Within DFT-r2SCAN, the (100) surface of Fr2AgAuCl6 (space group I4/mmm) (14.5 Å film) is found to have a surface energy σ of 0.16 J m-2.